Simulation summary

MoOBr2 in C2/c by HSE06+D3 → computed bandgap 1.61 eV
Y2Zr2O2N2I3F in Pmmn by r²SCAN+rVV10 → total magnetic moment per atom 0.00 μB per atom
Sc3Co2Pd4Sn3 in I4/mmm by r2SCAN (remark: the magnetic order is undecided) → total magnetic moment per atom 0.21 μB per atom
NiCoScF7 in C2221 by r²SCAN+U → average volume per atom 12.1 Å3/atom
PbCuO2 in Imma by r²SCAN+U → computed minimum direct band gap 1.74 eV
AsF5 in P63/mmc by r2SCAN → rigidity modulus 4 GPa, Young modulus 10 GPa
Ba3RuO5 in P21/m by r2SCAN → E_form -2.36 eV/atom
EuNi3N3 in Pmm2 by r2SCAN → ρ_calc 5.65 g/cm3, E_compound − E_competing phases 69 meV atom⁻¹, cohesion energy 4.64 eV/atom, density of states at the Fermi level 0.69 per eV per atom
GeIrO4 in Cmmm by r2SCAN → ρ_calc 9.12 g/cm3, E_compound − E_competing phases 7 meV atom⁻¹, cohesion energy 5.10 eV/atom, density of states at the Fermi level 0.23 per eV per atom
ScRhTe3 in Cm, no spin by r²SCAN+rVV10 → average volume per atom 25.8 Å3/atom
AuSbO2 in Ama2 by r²SCAN+rVV10 → average volume per atom 18.0 Å3/atom
BrF in Cmc21 by r²SCAN+rVV10 → ρ_calc 3.74 g/cm3, E_compound − E_competing phases 171 meV atom⁻¹, cohesion energy 1.65 eV/atom
Na4Mg4Pb3 in Pmmm by r2SCAN → total magnetic moment per atom 0.00 μB per atom
Nb3Ge5 in P31 by r2SCAN → E_form -0.28 eV/atom
Ni12Ga7GeAs4 (0 1 0) in Pm, non-spin-polarized by r2SCAN → surface energy γ 1.47 J/m²
Ir2WO7 in Pc by r²SCAN+rVV10 → average volume per atom 11.0 Å3/atom
Al7C in P3 by r2SCAN → E_form -0.01 eV/atom
MnZrF8 in Cmmm by r2SCAN → bulk modulus K 59 GPa
Al2S3 in Cc by r2SCAN → rigidity modulus 26 GPa, Young modulus 63 GPa
Ta2Os3IrAl2 in Pn-3m by r2SCAN → bulk modulus K 279 GPa
Pd3Si in I-4 by r2SCAN → total magnetic moment per atom 0.00 μB per atom
MoAgAsS (10-13) in P63mc by r²SCAN+rVV10 (remark: may be polar) → surface energy γ 1.39 J/m²
BiCu3O4 in P2/m by r²SCAN+rVV10 → E_form -0.81 eV/atom
NiNb2N4 in P-1 by r2SCAN → E_form -0.73 eV/atom